Computed values

the Y5Si3–Si (001) interface, with segregated Te was studied in r2SCAN with HSE06 band edges (remark: this method failed its lab check), where its φBn equals 0.16 eV and its φBp equals 0.96 eV.

Within r2SCAN+rVV10 with HSE06 band edges, the Rh (001)–SnO2-terminated BaSnO3 (001) interface is found to have a φBn of 0.53 eV.

Within r2SCAN with HSE06 band edges, VSi2 on Si(111), with segregated Zn (remark: this method failed its lab check) is found to have a φBn of 0.72 eV and a φBp of 0.40 eV.

the Pt2Si–N-terminated diamond (001) interface was studied in r2SCAN with HSE06 band edges (remark: this method failed its lab check), where its φBn equals 3.27 eV and its φBp equals 2.03 eV.

the ZrMo2–AlP (001) interface was studied in r2SCAN with HSE06 band edges (remark: this method failed its lab check), where its φBn equals 0.49 eV and its φBp equals 1.77 eV.

the Mn3Ga (001) (I4/mmm)/AlP (100) (F-43m) interface was studied in r2SCAN+rVV10 with HSE06 band edges (remark: this method failed a lab check: a barrier's change between two metals on one substrate), where its φBn equals 0.91 eV and its φBp equals 1.36 eV.

Within r2SCAN+rVV10 with HSE06 band edges, the Ni3Sn4 (100) (C2/m)/GeAsSe (001) (Pnna) interface (remark: this method failed a lab check: a barrier's change between two metals on one substrate) is found to have a φBn of 0.90 eV and a φBp of 1.38 eV.

Within r2SCAN with HSE06 band edges, the V2C–ZnTe (110) interface (remark: this method failed its lab check) is found to have a φBn of 0.88 eV and a φBp of 1.08 eV.

Pnma Ir3Si4(100) on Cmcm CaSO4(001) was studied in r2SCAN+rVV10 with HSE06 band edges (remark: this method failed a lab check: a barrier's change between two metals on one substrate), where its φBn equals 2.94 eV and its φBp equals 5.27 eV.

Within r2SCAN+rVV10 with HSE06 band edges, the MoB2 (10-14) (R-3m)/ZnS (10-10) (P63mc) [4H polytype] interface (remark: this method failed a lab check: a barrier's change between two metals on one substrate) is found to have a φBn of 1.51 eV and a φBp of 1.93 eV.

Within r2SCAN with HSE06 band edges, the PdSi–4H-SiC (0001) interface (remark: this method failed its lab check) is found to have a φBn of 1.64 eV and a φBp of 1.50 eV.

Within r2SCAN with HSE06 band edges, the VN–Cd2SeTe (001) interface (remark: this method failed a lab check: a barrier's change between two contacts on one III–V crystal; this method failed a lab check: a barrier's change between two nitrides or other such compounds on Si or Ge) is found to have a φBn of -0.17 eV and a φBp of 1.27 eV.

the NbTe2 (10-1) (C2/m)/La2Hf2O7 (110) (Fd-3m) interface was studied in r2SCAN+rVV10 with HSE06 band edges (remark: this method failed a lab check: a barrier's change between two metals on one substrate), where its φBn equals 2.97 eV and its φBp equals 2.93 eV.

Within r2SCAN with HSE06 band edges, the Pt7Cu–GaP (001) interface (remark: this method failed its lab check) is found to have a φBn of 1.21 eV and a φBp of 1.03 eV.

NiB on O-terminated diamond(111) was studied in r2SCAN with HSE06 band edges (remark: this method failed its lab check), where its φBn equals 2.87 eV and its φBp equals 2.42 eV.

When Pd on GaP is measured, the Schottky barrier for electrons is 1.35 eV (single crystal, (100) face, 2.6e+17 carriers per cm³, 300 K, 20-45 A Pd interlayer under Au, chemically deposited, photoelectric threshold). Fm-3m Pd(110) on F-43m GaP(110) was studied in r2SCAN+rVV10 with HSE06 band edges (remark: this method failed a lab check: a barrier's change between two metals on one substrate), where its φBn equals 1.38 eV and its φBp equals 0.84 eV.

the Fe (110)–Sc2Si2O7 (111) interface was studied in r2SCAN+rVV10 with HSE06 band edges, where its φBn equals 2.04 eV.

the Sb2Te (0001) (P-3m1)/SrTiO3 (110) (Pm-3m) interface was studied in r2SCAN+rVV10 with HSE06 band edges (remark: this method failed a lab check: a barrier's change between two metals on one substrate), where its φBn equals 0.70 eV and its φBp equals 2.63 eV.

V3Si on Si(001), with segregated Zn was studied in r2SCAN with HSE06 band edges (remark: this method failed its lab check), where its φBn equals 0.52 eV and its φBp equals 0.60 eV.

Within r2SCAN with HSE06 band edges, LaPt5 on AlN(000-1) (remark: this method failed its lab check) is found to have a φBn of 3.52 eV and a φBp of 2.09 eV.

Within r2SCAN+rVV10 with HSE06 band edges, the NbGa3 (001) (I4/mmm)/Sr2Nb2O7 (010) (Cmc21) interface (remark: this method failed a lab check: a barrier's change between two metals on one substrate) is found to have a φBn of 0.03 eV and a φBp of 4.03 eV.

As measured, Cd on Si has a Schottky barrier for electrons of 0.78 eV (n-type Si, electrochemically deposited polycrystalline metal, I-V). the Cd–Si (001) interface was studied in r2SCAN with HSE06 band edges, where its φBn equals 0.60 eV and its φBp equals 0.52 eV.

the LiZn (100) (Fd-3m)/CdTe (100) (F-43m) interface was studied in r2SCAN+rVV10 with HSE06 band edges (remark: this method failed a lab check: a barrier's change between two metals on one substrate), where its φBn equals 0.50 eV and its φBp equals 0.79 eV.

the ZrNi3–3C-SiC (001) interface was studied in r2SCAN with HSE06 band edges (remark: this method failed its lab check), where its φBn equals 0.68 eV and its φBp equals 1.54 eV.